compound; symmetry; case; functional; remark; result
Ti2Ni3Si4; P21/c; Zr substituting for Ti, 1 in 8; LDA; doubtful: it includes the strain energy of another functional's geometry; substitution energy -0.35 eV
V4WRu; Cmmm; -; PBEsol; -; calculated band-gap energy 0.00 eV